DFT results

HfZrO4 in Pc, Mn on Hf's site, polar orthorhombic phase, Hf and Zr in alternate (001) planes, charge -2, spin 5/2, about C1 symmetry, nucleus: O with 2 Zr at 1.97 to 2.07 Å and 1 Mn at 2.21 Å, 2.21 Å from the atom with the most spin, mean of 2 alike | DD-PBE0 on HSE06 geometries | isotropic ¹⁷O hyperfine constant A_iso: -6.97 MHz | A_dip(¹⁷O) (A∥ = A_iso + 2A_dip): -1.10 MHz | atomic spin population (Voronoi partitioning): 0.042 electrons
a-InGaZnO4 (cooling rate 3 K/ps), O atom (neighbours Ga at 1.87 Å (which has 4 O), In at 2.15 Å (6 O), In at 2.16 Å (4 O); 2.44 Å from the defect) at interstitial H (charge -1; as H on metal; nearest metals Ga at 1.8 Å, In at 1.9 Å, Ga at 2.6 Å, In at 2.8 Å and Zn at 3.5 Å) | r2SCAN ΔSCF (remark: not checked against measurements; a learned potential made the glass; usually not the lowest form at this charge; includes a lasting rearrangement of the glass; without the cell's charged background, about 0.2 eV higher per unit of positive charge) | core-electron binding energy shift ΔCEBE of O 1s from the O mean in the defect-free film: -0.64 eV